Simulation summary

Q: What does PBEsol give for SrCoAsO2 (space group P4/mmm)?
A: The enthalpy of formation is -0.72 eV atom⁻¹.

Task: estimate the PBE result for cubic iridium triantimonide (space group Im-3, No. 204) (remark: doubtful: the gap is so narrow that the bands may be crossed or inverted).
Answer: calculated band gap 0.04 eV

Task: estimate the PBEsol result for α-Si3N4 (space group P31c) (-1.5% uniaxial strain along [0001]).
Answer: average lateral strain 0.348 %

Q: What does PBE give for cubic HgBa (space group Pm-3m, No. 221) ((001) biaxial strain, ε∥ = +2%, ε⊥ = 0)?
A: The calculated band gap is 0.00 eV.
When unstrained HgBa (CsCl type, Pm-3m) is measured, the band gap is 0 eV (a metal, no gap).